* trigonal BaCaP₂O₆ (P312, #149): DFT-HSE06 calculated band gap 6.15 eV
* RaIr4B4 (P42/n): DFT-r2SCAN energy of formation -0.34 eV/atom
* rhombohedral TiNb₃O₆ (R3̄, #148): DFT-PBE shear modulus 73 GPa, Young's modulus 189 GPa
* VClF (Pmma): r2SCAN+U density 3.24 g/cm³
* rhombohedral KTl₂GaF₆ (R3̄, #148): r2SCAN+rVV10 density 6.34 g/cm³, cohesive energy 4.03 eV/atom
* tetragonal K₂MoBr₄F₂ (I4/mmm, #139): r2SCAN+rVV10 volume 26.2 Å³/atom
* monoclinic SrBiO₃: DFT-HSE06 energy of formation -1.79 eV/atom
* Mg3PoSe2 (Cc): r2SCAN+rVV10 density 4.19 g/cm³, energy above competing phases 36 meV/atom, cohesive energy 3.41 eV/atom
* cubic Hf₂FeNi (Fm3̄m, #225): DFT-r2SCAN volume 15.9 Å³/atom
* cubic LiMnNiSi (F4̄3m, #216): DFT-r2SCAN net moment 1.02 μB/atom
* Na2CuF4 (P21/c): DFT-r2SCAN net moment 0.14 μB/atom
* Sr2PN3 (Cmce): DFT-HSE06 calculated band gap 3.38 eV